{"formula": "a shorted capacitor of wurtzite AlN (0001) between Ru(0001) electrodes", "case": "8 cation planes thick, hcp Ru strained to fit the film, abrupt single-domain model, with 1 N added for each outermost cation at its top interface, polarized toward the top interface, planes counted from the interface that the polarization points away from", "xc": "r²SCAN+rVV10", "remark": "not checked against measurements", "out-of-plane polar displacement of cations relative to anions in cation layer 1 [Å]": 0.56, "out-of-plane polar displacement of cations relative to anions in cation layer 2 [Å]": 0.59, "out-of-plane polar displacement of cations relative to anions in cation layer 3 [Å]": 0.59, "out-of-plane polar displacement of cations relative to anions in cation layer 4 [Å]": 0.59, "out-of-plane polar displacement of cations relative to anions in cation layer 5 [Å]": 0.59, "out-of-plane polar displacement of cations relative to anions in cation layer 6 [Å]": 0.59}
{"formula": "short-circuited TiN(111)/Al0.67Sc0.33N(0001)/TiN(111) capacitor with a wurtzite film and Ti-terminated electrodes", "case": "8 cation planes thick, ordered alloy with zigzag chains of the rarer cation, rock-salt TiN strained to fit the film, abrupt single-domain model, polarized from bottom to top, with one added N atom in the layer of cation plane 7 from the bottom, one per 55 Å², neutral cell, planes counted from the interface that the polarization points away from", "xc": "r²SCAN+rVV10", "remark": "not checked against measurements; the electrode is strained by up to 5.6%; the defect may be spread over several sites", "out-of-plane polar displacement of cations relative to anions in cation layer 1 [Å]": 0.60, "out-of-plane polar displacement of cations relative to anions in cation layer 2 [Å]": 0.50, "out-of-plane polar displacement of cations relative to anions in cation layer 3 [Å]": 0.50, "out-of-plane polar displacement of cations relative to anions in cation layer 4 [Å]": 0.51, "out-of-plane polar displacement of cations relative to anions in cation layer 5 [Å]": 0.51, "out-of-plane polar displacement of cations relative to anions in cation layer 6 [Å]": 0.50}